formula & system & functional & remark & surface-modification-induced change in vacuum level relative to the electrostatic potential at the slab center [eV] \\
\hline
hydroxylated (111) surface of MgO bearing 13.1 bridging OH groups per nm², following uptake of 1.1 HCl molecules per nm² & 0.92 nm² cell & r2SCAN+rVV10 & - & 2.35 \\
4H-SiC(000-1), with one H on each top C atom, after adsorbing 24.4 O per nm² & 0.98 nm² cell & RPBE//r2SCAN+rVV10 & a rebuilt layer, which a real surface needn't reach; on the hexagonally stacked one of this polytype's two terraces; r2SCAN+rVV10 missed its lab check on level shifts & 0.95 \\
rutile-type GeO2(110) slab with 3.7 HF per nm² adsorbed on its originally bare surface & 1.07 nm² cell & r2SCAN+rVV10 & sensitive to the slab's thickness & -0.22 \\